DFT results

When the point defect P_O in alpha-Al₂O₃ [R-3c] (charge state +1) is calculated with DFT (r2SCAN) (remark: such values missed their lab check), the initial-state O 1s core-level shift (ΔBE) from the pristine host for one atom in the shell 2.9 Å from the defect center, 4th of the shell's 4 site classes in descending order of value is 0.11 eV, the initial-state O 1s core-level shift (CLS, binding-energy scale) from the perfect lattice for one atom in the shell 2.9 Å from the defect center, ranked 3rd of the shell's 4 site classes by decreasing value is 0.30 eV, the initial-state O 1s core-level shift (ΔBE) from pristine bulk for one atom in the shell 2.9 Å from the defect center, ranked 2nd of the shell's 4 site classes by decreasing value is 0.36 eV, the initial-state O 1s core-level binding-energy shift relative to the perfect crystal (single atom 2.9 Å from the defect center, highest value among 4 inequivalent sites at that distance) is 0.48 eV, the ΔE_B(O 1s) w.r.t. perfect bulk (initial-state approx., 1 atom, 3.0 Å from defect center) is 0.48 eV and the ΔE_B(O 1s) w.r.t. perfect bulk (initial-state approx., 1 atom, 3.9 Å from defect center) is 0.60 eV.